Computed values

HSE06 (relaxed in HSE06) + transition-state theory with r2SCAN prefactors gives hydrogen interstitial (H_i) in amorphous InGaZnO<sub>4</sub> (structure 2, 168 atoms per cell) (remark: a learned potential made the glass; the activation energy is too high, to judge by measurements) an activation energy of the defect's diffusivity (charge +1, 100 to 400 °C) of 1.09 eV and a log10 of the diffusivity's Arrhenius prefactor in cm²/s (charge +1, 100 to 400 °C) of -2.0.
PBEsol ΔSCF on r2SCAN+rVV10 geometries predicts that a surface O atom (bonded to Si, and to Al of the adsorbate; 0.3 Å below the adsorbate-free surface's top heavy atom) beside the adsorbed product of the step O-H* + AlCl3 → O-AlCl2* + HCl on α-cristobalite SiO<sub>2</sub>(101) with 4.9 Q³ silanols/nm² (adsorbed at an areal density of 0.61/nm²) (remark: its lab check passed, but had no case like this; the product may have lower forms) has a core-level O 1s binding energy (from the vacuum level of the adsorbate-free surface, calibrated to one measured line) of 537.13 eV and a core-level O 1s binding-energy shift (relative to the substrate's own line) of -0.81 eV.
r2SCAN+rVV10 predicts that the reaction [C2H5O]* + HfCl4 → Cl* + [C2H5O]HfCl3* at a full inhibitor layer of ethanol (bound by EtOH → C2H5O* + ½ H2; 5.7 per nm²), less one molecule per cell, on pristine Ru(0001) (slab cell with a surface area of 1.57 nm²) (remark: an unconfirmed saddle) has a reacting Hf-O distance at the transition state of 2.00 Å, a reacting Hf-Cl distance at the transition state of 3.77 Å and a reacting Cl-Ru distance at the transition state of 2.33 Å.